DD-PBE0 on HSE06 geometries run on cubic yttrium oxide (space group Ia-3), substitutional antimony impurity at the yttrium site, +1 charge state, spin-1/2, at the Y site with 6 O neighbors at an average distance of 2.28 Å, near-C3 symmetry (remark: this charge is never the stable one) finished: net spin magnetization summed over all O sites = 0.67 electrons, net spin magnetization summed over all Sb sites = 0.28 electrons, net spin magnetization summed over all Y sites = 0.06 electrons